Computed values

When B2SbAs (space group P-4m2) is calculated with r2SCAN, the max. Γ phonon freq. (computed cell) is 709.0 cm⁻¹ and the energy of mixing ΔE_mix (reference states: BAs and BSb, both in space group F-43m) is 70.22 meV atom⁻¹.